First-principles data

Task: estimate the r2SCAN+U result for Cr7V5O24 [P1].
Answer: D_calc 4.72 g/cm3

Q: What does DFT-r2SCAN give for K2RhF6 [P-3m1]?
A: The D_calc is 3.76 g/cm3, the energy above the convex hull of competing phases is -74 meV per atom and the cohesion energy is 3.84 eV per atom.